{"formula": "alpha-ZnP₂", "case": "hole carriers", "xc": "HSE06+SOC", "thermopower at 300 K for a doping level of 1e+18 cm⁻³ [μV/K]": 565, "thermopower at 300 K for a doping level of 1e+19 cm⁻³ [μV/K]": 368, "thermopower at 300 K for a doping level of 1e+20 cm⁻³ [μV/K]": 186, "thermopower at 300 K for a doping level of 1e+21 cm⁻³ [μV/K]": 66}
{"formula": "Al1 Ir4", "sg": "I4/m, No. 87", "case": "Mössbauer signal from 193Ir nuclei", "xc": "r²SCAN", "ΔEQ(Ir) [mm/s]": 1.22, "principal EFG component Vzz at the Ir site [×10²¹ V/m²]": 7.41, "ηQ(Ir)": 0.66}
{"formula": "Bi1 F6 Mg1", "sg": "R3̄, No. 148", "xc": "r²SCAN", "energy above hull (E_hull) [meV/atom]": 68, "E_coh per atom [eV per atom]": 3.93, "DFT+SOC formation energy [eV per atom]": -2.695}
{"formula": "Hg2 Sn2 Sr1", "sg": "C2/m, No. 12", "case": "conduction electrons", "xc": "r2SCAN+SOC", "remark": "The undoped crystal's own electrons and holes change the coefficient by 10 μV/K or more up to 10²¹ per cm³ at 300 K, up to 10²¹ at 600 K and up to 10²¹ at 900 K, and the second set's often at heavier doping and lower temperature too. Those values hang on the overlap, and on giving electrons and holes the same relaxation time. r2SCAN can close a real gap", "thermopower at 300 K for a doping level of 1e+21 cm⁻³ [μV/K]": -4}
{"formula": "Au1 La6 Zn1", "sg": "I4/mmm, No. 139", "case": "Mössbauer signal from 197Au nuclei", "xc": "r²SCAN", "ΔEQ(Au) [mm/s]": -0.91, "principal EFG component Vzz at the Au site [×10²¹ V/m²]": -8.60, "ηQ(Au)": 0.00}
{"formula": "Eu2GeI6", "sg": "P-31m", "xc": "r2SCAN+SOC", "magneto-crystalline anisotropy energy density K_MCA [MJ/m³]": 0.087, "magnetocrystalline anisotropy energy [meV per magnetic atom]": 0.10}
{"formula": "Al2 Au1 Pt2", "sg": "P4/mbm, No. 127", "case": "Mössbauer signal from 197Au nuclei", "xc": "r²SCAN", "ΔEQ(Au) [mm/s]": 1.07, "principal EFG component Vzz at the Au site [×10²¹ V/m²]": 10.1, "ηQ(Au)": 0.00}
{"formula": "VFeNiGa", "sg": "I-4m2", "xc": "r2SCAN+SOC", "Fe orbital moment for magnetization along the c axis [μB]": 0.027, "orbital contribution to the Fe magnetic moment with spins oriented along the a axis [μB]": 0.029}